Computed values

Within DFT (PBE), tetragonal Ag₃Be₄LiP₄ [No. 107] (remark: doubtful: the cell and its end members may not have kept one structure) is found to have an energy of mixing from LiBeP and AgBeP in the P4/nmm structure of -4.509 meV/atom.